aqueous In–P oxidation reaction between Cl<sub>2</sub> and the In(OH)<sub>2</sub>(H<sub>2</sub>O)–PH<sub>2</sub> molecular cluster model of InP, 3 further explicit waters, etchant at 1 mol/L, multistep oxidation
functional: PBE0-D3(BJ)/SMD//B3LYP-D4
remark: this method missed its lab check; rough, as its top isn't a saddle; the metal has fewer neighbors than in many solids, so may react far more easily than its film; the metal may hold too few waters; ωB97M-V's barriers on metals are below measured ones
Gibbs energy of activation at 25 °C taken as the largest increase from the reactants or any preceding minimum: 7.7 kJ/mol
log10 of the per-bond transition state theory rate in s⁻¹ at 25 °C in 1 M etchant: 11.5

amorphous In-Ga-Zn-O (In:Ga:Zn = 2:2:1), O atom (bonded to 2 In, 1 Ga and 1 Zn at 1.91 to 2.54 Å), defect-free, quenched sample 3
functional: LAK on r²SCAN geometries
remark: such values missed their lab check; a learned potential made the glass
C_Q(¹⁷O): 3.65 MHz

(010) β-Ga<sub>2</sub>O<sub>3</sub> hydroxylated to 5.8 bridging and 5.8 terminal OH/nm², surface O atom (bonded to 2 Ga, and to Ga of the adsorbate; 1.7 Å below the adsorbate-free surface's top heavy atom; one of 2 alike) beside the adsorbed product of the step (O)2GaEt* + H2O → (O)2Ga(OH)* + C2H6 (earlier: GaEt3 binds at O-H and loses Et as C2H6, then the grafted group loses Et as C2H6 to another O-H), coverage 0.73 per nm²
functional: r²SCAN on r²SCAN+rVV10 geometries
remark: the product may have lower forms
Q<sub>Bader</sub> of O (ground state): -1.28 e
Bader atomic charge q(O) in the core-hole final state, hole charge counted: -0.78 e
peak-to-peak variation of the initial-state oxygen 1s shift among like atoms: 0.09 eV

amorphous In-Zn mixed oxide with a molar In-to-Zn ratio of 1:5, Zn atom (with a share of the trapped electrons; neighbours O at 1.95 and 2.00 Å; nearest metal Zn at 2.42 Å; 1.94 Å from the defect) at an O vacancy holding one H (charge -1; as H on metal; the missing O was bonded to 4 Zn; nearest metals Zn at 1.8 Å, Zn at 1.9 Å, Zn at 2.2 Å, Zn at 2.8 Å and Zn at 3.4 Å)
functional: HSE06 ΔSCF on r²SCAN geometries
remark: not checked against measurements; a learned potential made the glass; it may ionize in a larger cell; metals trap two of the electrons, and in HSE06 such forms are almost never as stable as charge +1; without the cell's charged background, about 0.2 eV higher per unit of positive charge
Zn 2p core-level shift (CLS) from the mean Zn binding energy in the pristine film: 0.54 eV

zinc-blende AlP [F-43m], O on P's site, charge -1, O relaxed off the site, no free-carrier scattering
functional: PBEsol (partly with r²SCAN force constants) + T-matrix and Boltzmann transport
remark: the same calculation in r2SCAN missed its lab check on dopants that give free carriers; the defect's scattering is probably a little low
phononic thermal conductivity at 300 K with 1 × 10¹⁷ defects per cubic centimeter: 82.5 W/mK
phonon thermal conductivity at 300 K and a defect density of 1 × 10¹⁸ cm⁻³: 81.5 W/mK
phonon thermal conductivity at 300 K and a defect density of 1 × 10¹⁹ cm⁻³: 72.7 W/mK
κ<sub>ph</sub> (T = 300 K, N<sub>def</sub> = 1 × 10²⁰ cm⁻³): 42.1 W/mK
phononic thermal conductivity at 300 K with 1 × 10²¹ defects per cubic centimetre: 16.2 W/mK

two-atom system of uncharged V and Tl in free space, lowest electronic state found, relative to the separate atoms
functional: scalar-relativistic PBE0
remark: not checked against measurements
two-body interaction energy at 0.3 Å separation: 10352.0 eV
two-body interaction energy at 0.35 Å separation: 6909.8 eV
two-body interaction energy at 0.4 Å separation: 4720.8 eV
two-body interaction energy at 0.45 Å separation: 3331.0 eV
two-body interaction energy at 0.5 Å separation: 2420.7 eV
two-body interaction energy at 0.6 Å separation: 1341.1 eV

Ru(10-15) surface step *Ru(acac)2 → *Ru(CH<sub>3</sub>C(O)CHC(CH<sub>2</sub>)O)(acac) + *H, acac: acetylacetonate
functional: r²SCAN+rVV10//rev-vdW-DF2
remark: the same calculation in rev-vdW-DF2 missed its lab check
E<sub>a</sub> from the adsorbed reactant: 0.29 eV

the gas-phase ion-pair formation e⁻ + GeCl3(OAc) → GeCl3⁻ + OAc⁺ (rearranged) + e⁻
functional: ωB97M-V//ωB97X-D3(BJ)
remark: not checked against measurements
thermochemical threshold at 0 K: 7.53 eV

the reaction Al(N(CH3)2)* + H* → Al* + HN(CH3)2* on Al-terminated γ-TiAl(110)
functional: rev-vdW-DF2
remark: this method missed its lab check
ΔE‡ from the separately adsorbed reactants: 1.66 eV

homogeneous gas reaction in which Rh(CH<sub>2</sub>CHCH<sub>2</sub>)<sub>3</sub> and SiH<sub>2</sub>Cl<sub>2</sub> swap ligands to yield RhH(CH<sub>2</sub>CHCH<sub>2</sub>)<sub>2</sub> and SiHCl<sub>2</sub>CH<sub>2</sub>CHCH<sub>2</sub>
functional: r²SCAN-D4//ωB97X-D3(BJ)
remark: not checked against measurements; part of the path wasn't followed, so the barrier may be higher
singlet TS enthalpy relative to isolated reactants (T = 298 K): 74.5 kJ/mol

N1 Ta1 [Fm-3m, no. 225], randomly distributed substitutional H on N sites, 12.0 per 100 lattice sites, or 24% of the N sites
functional: LDA on PBEsol geometries
remark: the perfect host distorts too
N(E<sub>F</sub>): 0.29 states/(eV atom)

CoCp2 adsorbed on bare RuAl(110), coverage 1.00 per nm², reacted: split into CoC10H8 (on Ru) and 2 × H (on Ru), 2 C-H bonds opened
functional: vdW-DF2
remark: the same calculation in r2SCAN+rVV10 missed its lab check; other products may be lower
reactive adsorption energy from the gas (negative if exothermic): -1.25 eV

Sb-doped rocksalt GaN with 8.33% of the cation sites substituted, stress-free, one quasi-random Ga44Sb4N48 cell
functional: r²SCAN+rVV10
V per cation: 19.79 Å³

vanadium on W's site in free-standing monolayer WSSe (Janus 2H)
functional: hybrid DFT (HSE06)
remark: a hybrid suits the metal reservoir poorly; not checked against measurements
ΔH<sub>f</sub> of the neutral defect from bcc V and bcc W: -0.10 eV

hydroxylated (101) surface of α-cristobalite SiO<sub>2</sub>, 4.9 OH nm⁻², all single silanols, reaction O-Mo(NtBu)2(NMe2)* + H2O → O-Mo(NtBu)2(OH)* + HNMe2 (co-reactant's ligand exchange; following O-H* + Mo(NtBu)2(NMe2)2 → O-Mo(NtBu)2(NMe2)* + HNMe2; the grafted Mo is bonded to one O of the surface), 1.63 nm² cell
functional: transition-state theory on HSE06-D3(BJ)//r²SCAN+rVV10
remark: r2SCAN+rVV10 missed its lab check on barriers; the products lie above the transition state
log₁₀ of the rate of crossing the barrier from the gas, per free site, in s⁻¹, at p = 1 Torr and T = 100 °C: 2.8
log₁₀ of the rate of crossing the barrier from the gas, per free site, in s⁻¹, at p = 1 Torr and T = 200 °C: 2.4
log₁₀ of the rate of crossing the barrier from the gas, per free site, in s⁻¹, at p = 1 Torr and T = 300 °C: 2.2
log₁₀ of the rate of crossing the barrier from the gas, per free site, in s⁻¹, at p = 1 Torr and T = 400 °C: 2.1
log10[k(100 °C)/s⁻¹], starting from the adsorbed state: 4.8
log10[k(200 °C)/s⁻¹], starting from the adsorbed state: 6.3

wurtzite-type AlN with yttrium substituted on 16.7% of the cation sites, (0001) film at -3% biaxial strain, one quasi-random Al40Y8N48 cell, lowest unconstrained path found for polarization reversal in 48 formula units
functional: r²SCAN+rVV10
remark: not checked against measurements
polarization reversal barrier: 63.7 meV per formula unit

amorphous In-Ga-Zn-O (In:Ga:Zn = 1:3:2), Ga atom (bonded to 5 O at 1.89 to 2.03 Å), defect-free, quenched sample 1
functional: DFT (r2SCAN)
remark: such values missed their lab check; a learned potential made the glass; the sign means little, as η is near 1
⁷¹Ga QCC (C_Q): 13.8 MHz
asymmetry η<sub>Q</sub> of the quadrupole coupling tensor: 0.98

amorphous Ga-Zn mixed oxide with a molar Ga-to-Zn ratio of 1:2, Ga atom (bonded to 5 O; 3.77 Å from the defect) at interstitial H (charge -1; as H on metal; nearest metals Zn at 1.6 Å, Zn at 1.7 Å, Zn at 2.9 Å, Ga at 3.0 Å and Zn at 3.2 Å)
functional: DFT (r2SCAN)
remark: such values missed their lab check; a learned potential made the glass; usually not the lowest form at this charge
⁷¹Ga QCC (C_Q): -13.4 MHz
asymmetry η<sub>Q</sub> of the quadrupole coupling tensor: 0.27

adsorbed CHOH on Mo(110) with preadsorbed O at 10.7 atoms/nm², 1.12 nm² cell
functional: RPBE//rev-vdW-DF2
remark: the same calculation in rev-vdW-DF2 missed its lab check on clean surfaces; the layer has a lower arrangement that the search missed
formation energy taking CH<sub>4</sub>(g), H<sub>2</sub>O(g) and H<sub>2</sub>(g) as reference states: 2.14 eV

oxygen vacancy near the Al<sub>2</sub>SiO<sub>5</sub>/GaN(0001) interface, 0.8 Å into the amorphous Al2SiO5 from interface 1, the Ga face, (0001), of GaN against Al2SiO5, total charge +1, reaction: H in the O vacancy → the vacancy + H on a nearby anion
functional: r²SCAN + harmonic transition-state theory
remark: one path at one site in one model; only H's modes are counted; no tunnelling; not checked against measurements
forward H/D kinetic isotope effect at 125 °C: 2.1
forward H/D kinetic isotope effect at 400 °C: 1.7

amorphous InGaZnO4 (cooled at 3 K/ps), Ga atom (bonded to 4 O; 2.71 Å from the defect) at interstitial H (charge -1; as H on metal; nearest metals Ga at 1.6 Å, Zn at 2.0 Å, Ga at 2.7 Å, Ga at 2.8 Å and Zn at 3.0 Å)
functional: HSE06 on r²SCAN geometries
remark: such values missed their lab check; a learned potential made the glass; usually not the lowest form at this charge
⁷¹Ga QCC (C_Q): 19.8 MHz

gaseous BiF2, name: bismuth difluoride
functional: PBE0-D3(BJ)//ωB97X-D3(BJ)
remark: not checked against measurements
vertical IP: 8.84 eV
adiabatic IP: 8.74 eV
vertical electron affinity: 1.52 eV

conversion of CH<sub>3</sub>C(O)OOH and SiHF<sub>2</sub>(SiH<sub>3</sub>) to CH<sub>3</sub>COOH and SiF<sub>2</sub>(OH)(SiH<sub>3</sub>) in an aqueous medium, undissociated molecules at 1 mol/L in pure water, no explicit solvent
functional: PBE0-D3(BJ)/SMD//B3LYP-D4
remark: checked against only a few measurements
free-energy change ΔG from reactants to products at 25 °C: -449.0 kJ/mol

GaN (P63mc) at a doping level of 1.2×10²¹ cm⁻³ (2.78% substitution of N by Te), periodic array of neutral dopants, at the undoped r2SCAN lattice
functional: DFT (r2SCAN)
remark: not checked against measurements
mean lattice strain Δa/a on cell relaxation: 1.133 %
lattice strain parallel to c on releasing the cell constraint: 1.239 %
relative linear expansion perpendicular to c expected on cell optimization: 1.080 %
linear lattice strain per unit dopant concentration: 9.28 Å³
calculated lattice-strain component of ΔE<sub>g</sub> upon doping: -0.233 eV